First-principles data

| Compound | Case | Method | Maximum restoring force on SiO [eV/Å] | Height gain of the SiO at peak restoring force [Å] | off-normal angle of the SiO trajectory as it gets clear of the surface [deg] | in-plane COM kinetic energy of the outgoing SiO as it escapes the surface [eV] | Rotational and vibrational kinetic energy of SiO on leaving the surface [eV] | E_kin of the slab at the instant the ejected SiO clears the surface [eV] |
|---|---|---|---|---|---|---|---|---|
| Si0.5Ge0.5(100)-(2×1) with one H on each dimer atom, then O added at 13.1 per nm² | recoil ejection of SiO from the surface, recoil of 22.4 eV along the outward normal given to the entire SiO group with the ligands it shares with neighbours, 3 Si–O and 1 O–Si surface bonds, Si 4.83 Å beneath the top atom, cell area 1.22 nm², 0 K, one trajectory | r2SCAN molecular dynamics | 11.92 | 0.79 | 52 | 0.86 | 0.15 | 5.82 |